With r²SCAN+rVV10, we obtain for a surface Si atom (bonded to H, 4 Ni and Si; 0.2 Å above the adsorbate-free surface's top heavy atom) beside reacted HCl (split into Cl (on Si) and H (on Si)) on pristine (010) facet of Pnma NiSi (smallest lattice constant b) (at a coverage of 0.89/nm²) (remark: the thin slab distorts; the surface is metastable, as it has a lower form; other products may be lower) a bond length Si-H of 1.50 Å, a shortest bond length Si-Ni of 2.27 Å, a longest bond length Si-Ni of 2.45 Å and a bond length Si-Si of 2.47 Å.
With r²SCAN+rVV10, we obtain for a Si atom (bonded to 3 H and Cl) of intact adsorbed SiH3Cl on bare (110) face of RuAl (at a coverage of 1.00/nm²) (remark: at best metastable, as a reacted form is lower) a bond length Si-H of 1.48 Å, a bond length Si-Cl of 2.09 Å and a height above the adsorbate-free surface's top heavy atom of 3.5 Å.